Computed values

Q: What does LDA give for HgP2 in Pna21?
A: The directionally averaged hole effective mass (harmonic mean) is 0.414 mₑ.